First-principles data

crystal  space group  system  method  remark  ΔE_f [eV per atom]
cubic Ag3TlZrS4  P-43m  -  PET-OMAD-S (machine-learned potential)  -  -0.6
orthorhombic La2AgAuIn4  Amm2  -  GGA-PBEsol  -  -0.5
Pt2Pd3Si4  P3m1  -  AM05  doubtful: it includes the strain energy of another functional's geometry  -0.4
tetragonal BaLaAlO4  I4mm  -  RPA@r2SCAN  doubtful: it includes the strain energy of another functional's geometry  -3.4
In2BAl2N5  I-4m2  -  PET-OMAD-S (machine-learned potential)  -  -0.6
tetragonal Ta3PdIr2  P4/mmm  -  SOGGA11  -  -0.6
cubic TaPt2  Fd-3m  -  OFR2  -  -0.2
orthorhombic BaAuO2  Cmmm  -  SevenNet-0 (machine-learned potential)  -  -1.4
C12H12Br4CuN2  P-1  -  r2SCAN+D3(BJ)  -  -0.2
Y2GaAlN4  C2/m  -  r²SCAN  -  -1.2
orthorhombic Lu4CS3  Cmmm  -  BLYP  doubtful: it includes the strain energy of another functional's geometry  -1.7
tetragonal Ce2Co2TiGeH2  P4mm  -  RPA@r2SCAN  doubtful: it includes the strain energy of another functional's geometry  -0.3
orthorhombic Hf2MnNi2  Immm  -  BEEF-vdW  -  -0.3
monoclinic C10H24N2O4  C2/m  -  rVV10  -  -0.4
cubic HfPdFeGa  F-43m  -  RPA@PBEsol  not the ground state; doubtful: it includes the strain energy of another functional's geometry  -0.5
V6Cr5Tl  Immm  -  SOGGA  doubtful: it includes the strain energy of another functional's geometry  0.1
CrPt6P  P4/mmm  -  MACE-MPA-0 (machine-learned potential)  -  -0.1
monoclinic PtMo2Si2  C2/m  -  GGA-PBEsol  -  -0.4
trirutile iron tellurate  -  -  rSCAN  doubtful: it includes the strain energy of another functional's geometry  -1.4
Mo2As2P  Imm2  Imm2 order with 30% unlike pairs  MACE-MPA-0 (machine-learned potential)  -  -0.3
CuGeF6  P-1  -  WC  doubtful: it includes the strain energy of another functional's geometry  -2.0
tetragonal Co4PtAl3  P4mm  -  GGA-PBEsol  -  -0.3
YLuAl2O6  P-3m1  -  r²SCAN  -  -3.6
monoclinic Pd5Cu3  C2/m  -  r²SCAN  -  0.0
tetragonal Ta8Nb2MnMo  I4/mmm  -  SevenNet-0 (machine-learned potential)  -  -0.1
tetragonal Ti4FeZn  P4/mmm  -  MACE-MPA-0 (machine-learned potential)  -  -0.2
tetragonal TaTi4W5  P4/mmm  -  r²SCAN  -  0.1
tetragonal KMgAsO4  I-4  -  TM  -  -2.0
Hf5In4Al  P4/mmm  -  PBEsol+SOC  -  -0.3
tetragonal Nb5Ir4Pd  P4/mmm  -  GGA-PBEsol  -  -0.5
tetragonal RuNi3Cu4  P-4m2  -  PET-OMat-S (machine-learned potential)  -  0.1
tetragonal Mg2HfIn  P4/mmm  -  LDA  doubtful: it includes the strain energy of another functional's geometry  -0.1